Calculated properties

According to r²SCAN, an Au/InAs(001) stack has an interface energy of 0.463 J/m².
According to r²SCAN, a Zr/Cd2SeTe(001) stack has an interface energy of -0.848 J/m².
At the r²SCAN level, a Rh2Si/ZnSe(110) stack shows an interface energy of 1.33 J/m².
According to r²SCAN, a Pt/GaP(110) stack has an interface energy of -0.852 J/m².
At the r²SCAN level, a Pd/Ga2AsSb(001) stack shows an interface energy of -2.20 J/m².
At the r²SCAN level, a Pt/ZnS(001) stack shows an interface energy of 0.901 J/m².
According to r²SCAN, a Ru2Si/InGaAs2(110) stack has an interface energy of 1.04 J/m².
At the r²SCAN level, a NbC/GaP(001) stack shows an interface energy of 0.552 J/m².
At the r²SCAN level, a LaSi/Ge(110) stack shows an interface energy of -0.886 J/m².
At the r²SCAN level, a C49-TiSi2/InP(110) stack shows an interface energy of 0.467 J/m².
According to r²SCAN, a Tb/GaP(001) stack has an interface energy of -3.00 J/m².
According to r²SCAN, a Ta/ZnS(110) stack has an interface energy of 0.0742 J/m².
According to r²SCAN, a Ho/BP(110) stack has an interface energy of -1.99 J/m².
At the r²SCAN level, NiSi2 on GaP(001) shows an interface energy of 0.370 J/m².
At the r²SCAN level, TaSi2 on CdSe(0001) shows an interface energy of 1.55 J/m².
According to r²SCAN, a Sc3Si5/GaP(001) stack has an interface energy of 0.101 J/m².
According to r²SCAN, a CoSi2/CdS(000-1) stack has an interface energy of 1.60 J/m².
At the r²SCAN level, a CaSi2/Ge(111) stack shows an interface energy of -0.435 J/m².
According to r²SCAN, a PdIn/ZnS(110) stack has an interface energy of 0.871 J/m².
At the r²SCAN level, a Pd2Si/AlGaAs2(110) stack shows an interface energy of 1.01 J/m².
According to r²SCAN, a Sb/InGaAs2(110) stack has an interface energy of 0.590 J/m².
According to r²SCAN, Pt on BeTe(001) has an interface energy of -0.762 J/m².
At the r²SCAN level, an Ir2Si/SiGe(001) stack shows an interface energy of 0.0915 J/m².
At the r²SCAN level, a Cu/InAs(110) stack shows an interface energy of 1.02 J/m².